Calculated properties

When an antiparallel PtSe2/HfSe2 heterobilayer (PtSe2 on top) sliding from AbC AcB to AbC BaC stacking (sites lettered from the bottom, anions in capitals, strained to a common lattice) is calculated with r2SCAN+rVV10 (remark: not checked against measurements), the lattice const. is 3.716 angstrom, the isotropic in-plane strain imposed on the HfSe2 layer is -0.86 %, the isotropic in-plane strain imposed on the PtSe2 layer is 0.78 %, the Δ(V_vac,top − V_vac,bottom) is -131.9 mV, the reversible 2D polarisation P_⊥ (half the absolute change in perpendicular dipole moment per unit area) is 0.584 pC/m and the interlayer binding energy (in AbC AcB stacking) is 18.44 meV/Å².

When the reaction O-H* + SnCl4 → O-SnCl3* + HCl (first ligand exchange) on hydroxylated rutile SnO2(110), with 4.7 terminal OH and 4.7 bridging OH per nm² (1.29 nm² cell) is calculated with r2SCAN+rVV10 (remark: sensitive to the slab's thickness), the d_Sn-O (new bond, final state) is 2.03 angstrom.

When a single gas-phase pair of neutral Ni and Tl atoms (lowest electronic state found, classical scattering by the repulsive part of the potential, by centre-of-mass energy) is calculated with scalar-relativistic LDA (remark: not checked against measurements), the transport cross-section σ_tr at E = 100 eV is 4.62 Å², the transport cross-section σ_tr at E = 300 eV is 2.97 Å², the transport cross-section σ_tr at E = 1000 eV is 1.67 Å² and the transport cross-section σ_tr at E = 3000 eV is 0.933 Å².

We ran r2SCAN+rVV10 on the reaction RuCp2 → Ru(C5H5)* + C5H5* (dissociative adsorption) on Ir(111), with a quarter layer of O in fcc hollows (2×2) (1.02 nm² cell) (remark: this method missed its lab check on barriers; a lower path may exist; the saddle covers only part of the step) and found that its E_a (relative to the adsorbed state) is 0.26 eV, its transition state energy with respect to the isolated reactants is -0.36 eV, its activation energy of the reverse reaction starting from an intermediate is 0.57 eV and its overall energy barrier (largest rise from any state to a later one) is 0.26 eV.

We ran RPBE on r2SCAN+rVV10 geometries on isolated Cr atom on defective free-standing ML 1H-MoS2 (one V_S, upper S sublayer) (remark: not checked against measurements; assumes that the spin changes freely) and found that its through-layer migration barrier for an atom landing on the upper face, relative to its landing site is 3.42 eV and its E_b(bottom→top) through the sheet, referenced to the landing site is 2.37 eV.

We ran r2SCAN on the Σ9 (552)/(-1-12)[1-10] asymmetric tilt grain boundary in bcc Nb and found that its d_min(Nb-Nb) is 2.47 angstrom.

We ran harmonic transition-state theory on r2SCAN+rVV10//rev-vdW-DF2 on loss of one Cl atom from adsorbed MoCl3 to the surface, forming MoCl2* and Cl*, on Si-terminated MoSi2(112) in the tetragonal phase (remark: the same calculation in rev-vdW-DF2 missed its lab check on barriers) and found that its log10 k_fwd (s⁻¹) at 200 °C is 9.8, its log10 k_fwd (s⁻¹) at 300 °C is 10.3, its log10 k_fwd (s⁻¹) at 400 °C is 10.6 and its log10(k_rev/s⁻¹) at 300 °C, per site at unit coverages is 5.3.

We ran PBE0-D3(BJ)//ωB97X-D3(BJ) on the gas-phase dissociative electron attachment e⁻ + Si(CF3)3 → Si(CF3)2⁻ + CF3 (remark: not checked against measurements) and found that its thermochemical onset at 0 K is -0.09 eV.

When the reaction N-H* + Hf(NMe2)4 → N-Hf(NMe2)3* + HNMe2 (Hf(NMe2)4 = tetrakis(dimethylamido)hafnium) at a full inhibitor layer of bis(dimethylamino)dimethylsilane (bound by SiMe2(NMe2)2 + H* → SiC4H12N* + C2H7N; 2.0 per nm²), less one molecule per cell, on β-Si3N4(0001) with 6.0 OH and 6.0 NH per nm² (1.50 nm² cell, gas at 10 Pa) is calculated with transition-state theory on optB88-vdW//r2SCAN+rVV10 (remark: not checked against measurements; an unconfirmed saddle; other bonds change too; the slab has a lower form; with estimated vibrations), the log10 k_fwd (k_fwd in s⁻¹, adsorbed reactant) at 250 °C is -6.1.

We ran ωB97M-V//ωB97X-D3(BJ) on the gas-phase dissociative electron attachment e⁻ + GeCl4(PMe3) → GeCl3(PMe3)⁻ (as loosely held pieces) + Cl (remark: not checked against measurements) and found that its thermochemical onset at 0 K is -0.08 eV.

We ran LDA on Ba-substituted perovskite SrZrO3 (2 Ba on Sr sites per 8 formula units) (one quasi-random cell, stress-free, space group P21/m, pseudocubic axes a ≤ b ≤ c) (remark: the same calculation in r2SCAN+rVV10 missed its lab check) and found that its soft phonon frequency for polarization along a is 117 cm-1, its soft-mode frequency ω_s in the b direction is 131 cm-1, its frequency of the soft mode polarized along c is 151 cm-1, its soft-mode share of the a-axis lattice permittivity is 0.19, its relative contribution of the soft mode to the lattice dielectric constant along b is 0.14 and its soft-mode fraction of the ionic dielectric tensor component ε_ion,cc is 0.15.

We ran HSE06 on an iron substitutional on gallium (FeGa) in IGZO (ZnInGaO4) (space group #160) (ordered model, charge +1, 4 unpaired electrons) and found that its shortest Fe–O interatomic distance is 1.85 angstrom, its spring constant for stretching between iron and the closest oxygen atom is 8.4 eV/Å², its Fe–O distance to the 2nd nearest O atom is 1.88 angstrom, its Fe–O stretching force constant for the 2nd nearest O atom is 6.5 eV/Å², its 3rd to 5th shortest Fe–O interatomic distance is 1.88 angstrom and its radial force constant per pair for the 3rd to 5th shortest Fe–O distances is 7.0 eV/Å².